We ran SG4 on Ti6Ga2Se in Fm-3m and found that its Poisson's ratio νH in the Hill approximation is 0.343, its longitudinal sound velocity vl (polycrystalline) is 5.568 km/s, its transverse sound velocity vt of the polycrystalline aggregate is 2.725 km/s and its elastic Debye temperature θD is 352.0 K.
When Rb2SeCl6 in Fm-3m is calculated with vdW-DF-C09, the Poisson's ratio νH in the Hill approximation is 0.262, the longitudinal sound velocity vl (polycrystalline) is 3.353 km/s, the transverse sound velocity vt of the polycrystalline aggregate is 1.904 km/s and the elastic Debye temperature θD is 211.0 K.
We ran PBEsol on TiCu4Cd in F-43m (fixed ZrCu4Cd cell) and found that its Poisson's ratio νH in the Hill approximation is 0.283, its longitudinal sound velocity vl (polycrystalline) is 4.827 km/s, its transverse sound velocity vt of the polycrystalline aggregate is 2.656 km/s and its elastic Debye temperature θD is 365.5 K.
We ran HSE06 on TaMo in Fd-3m (fixed WMo cell) and found that its Poisson's ratio νH in the Hill approximation is 0.384, its longitudinal sound velocity vl (polycrystalline) is 5.265 km/s, its transverse sound velocity vt of the polycrystalline aggregate is 2.288 km/s and its elastic Debye temperature θD is 307.7 K.
When Fe3As in Pm-3n is calculated with SOGGA, the Poisson's ratio νH in the Hill approximation is 0.300, the longitudinal sound velocity vl (polycrystalline) is 6.108 km/s, the transverse sound velocity vt of the polycrystalline aggregate is 3.268 km/s and the elastic Debye temperature θD is 480.8 K.
When ScWF6 in Fm-3m is calculated with r2SCAN, the Poisson's ratio νH in the Hill approximation is 0.376.
When Ti3Mo5 in Im-3m is calculated with PBEsol, the Poisson's ratio νH in the Hill approximation is 0.435.
When V3PtN in Pm-3m is calculated with PBEsol, the Poisson's ratio νH in the Hill approximation is 0.282, the longitudinal sound velocity vl (polycrystalline) is 6.696 km/s, the transverse sound velocity vt of the polycrystalline aggregate is 3.687 km/s and the elastic Debye temperature θD is 538.1 K.
We ran r2SCAN on Ba2PtNiS6 in Fm-3m and found that its Poisson's ratio νH in the Hill approximation is 0.417, its longitudinal sound velocity vl (polycrystalline) is 4.154 km/s, its transverse sound velocity vt of the polycrystalline aggregate is 1.569 km/s and its elastic Debye temperature θD is 191.1 K.
When Ca2AlNbO6 in Fm-3m is calculated with PBEsol, the Poisson's ratio νH in the Hill approximation is 0.255, the longitudinal sound velocity vl (polycrystalline) is 8.693 km/s, the transverse sound velocity vt of the polycrystalline aggregate is 4.986 km/s and the elastic Debye temperature θD is 736.7 K.
We ran HSE06 on half-Heusler ZrPdPb in F-43m and found that its Poisson's ratio νH in the Hill approximation is 0.302, its longitudinal sound velocity vl (polycrystalline) is 4.384 km/s, its transverse sound velocity vt of the polycrystalline aggregate is 2.335 km/s and its elastic Debye temperature θD is 277.1 K.
When KBaAs in F-43m (fixed KBaSb cell) is calculated with PBEsol, the Poisson's ratio νH in the Hill approximation is 0.214, the longitudinal sound velocity vl (polycrystalline) is 2.684 km/s, the transverse sound velocity vt of the polycrystalline aggregate is 1.619 km/s and the elastic Debye temperature θD is 150.0 K.
When Be4RuGe in F-43m is calculated with PBEsol, the Poisson's ratio νH in the Hill approximation is 0.305, the longitudinal sound velocity vl (polycrystalline) is 6.679 km/s, the transverse sound velocity vt of the polycrystalline aggregate is 3.539 km/s and the elastic Debye temperature θD is 556.8 K.
We ran LDA on LiTiRhSn in F-43m (on the lattice of LiZrRhSn) and found that its Poisson's ratio νH in the Hill approximation is 0.283, its longitudinal sound velocity vl (polycrystalline) is 4.841 km/s, its transverse sound velocity vt of the polycrystalline aggregate is 2.662 km/s and its elastic Debye temperature θD is 350.9 K.
When Co2O3 in Ia-3 is calculated with PBEsol, the Poisson's ratio νH in the Hill approximation is 0.296, the longitudinal sound velocity vl (polycrystalline) is 8.129 km/s, the transverse sound velocity vt of the polycrystalline aggregate is 4.374 km/s and the elastic Debye temperature θD is 709.6 K.
When Cs2RbIrO6 in Fm-3m is calculated with r2SCAN, the Poisson's ratio νH in the Hill approximation is 0.312, the longitudinal sound velocity vl (polycrystalline) is 3.340 km/s, the transverse sound velocity vt of the polycrystalline aggregate is 1.746 km/s and the elastic Debye temperature θD is 216.4 K.
When Rb3FeH6 in Fm-3m is calculated with PBEsol (remark: doubtful), the Poisson's ratio νH in the Hill approximation is 0.282, the transverse sound velocity vt of the polycrystalline aggregate is 1.917 km/s and the elastic Debye temperature θD is 256.0 K.
When Rh7Ag in Fm-3m is calculated with BEEF-vdW, the Poisson's ratio νH in the Hill approximation is 0.281, the longitudinal sound velocity vl (polycrystalline) is 5.456 km/s, the transverse sound velocity vt of the polycrystalline aggregate is 3.010 km/s and the elastic Debye temperature θD is 407.3 K.
We ran HSE06 on Cs2AgSiBr5Cl in I4mm and found that its Poisson's ratio νH in the Hill approximation is 0.294, its longitudinal sound velocity vl (polycrystalline) is 2.331 km/s, its transverse sound velocity vt of the polycrystalline aggregate is 1.258 km/s and its elastic Debye temperature θD is 131.2 K.
When Rh7Cd in Fm-3m is calculated with N12, the Poisson's ratio νH in the Hill approximation is 0.285, the longitudinal sound velocity vl (polycrystalline) is 5.697 km/s, the transverse sound velocity vt of the polycrystalline aggregate is 3.122 km/s and the elastic Debye temperature θD is 427.4 K.
We ran PBEsol on SrWF6 in Fm-3m and found that its Poisson's ratio νH in the Hill approximation is 0.344.
When LiH (Fm-3m) is measured, the Poisson's ratio is 0.089 (polycrystal, 298 K, 7Li isotope, Voigt average of single-crystal constants, ultrasound), the longitudinal speed of sound is 10.15 km/s (polycrystal, 298 K, 7Li isotope, Voigt average of single-crystal constants, ultrasound), the transverse speed of sound is 7.18 km/s (polycrystal, 298 K, 6Li isotope, ultrasound) and the Debye temperature is 953 K (0 to 300 K, calorimetric, 7Li isotope, average over 0-300 K). When rock-salt LiH is calculated with PBEsol, the Poisson's ratio νH in the Hill approximation is 0.070, the longitudinal sound velocity vl (polycrystalline) is 10.76 km/s, the transverse sound velocity vt of the polycrystalline aggregate is 7.316 km/s and the elastic Debye temperature θD is 1193 K.
When KVN2 in Fd-3m is calculated with SG4, the Poisson's ratio νH in the Hill approximation is 0.367, the longitudinal sound velocity vl (polycrystalline) is 7.289 km/s, the transverse sound velocity vt of the polycrystalline aggregate is 3.338 km/s and the elastic Debye temperature θD is 433.4 K.
When BaTaO3 in Pm-3m is calculated with PBEsol, the Poisson's ratio νH in the Hill approximation is 0.282, the longitudinal sound velocity vl (polycrystalline) is 6.045 km/s, the transverse sound velocity vt of the polycrystalline aggregate is 3.329 km/s and the elastic Debye temperature θD is 464.0 K.